Simulation summary

- Zr₄Se₅S₃ (Pm, No. 6): HSE06+D3(BJ) E_form -1.65 eV atom⁻¹